Q: What does r2SCAN give for a Mn_i center in α-Si3N4?
A: The Mn–N nearest-neighbour bond length for charge +1 is 2.39 Å, the Mn–N nearest-neighbour bond length for charge 0 is 2.28 Å and the Mn–Si nearest-neighbour bond length for charge -4 is 2.19 Å.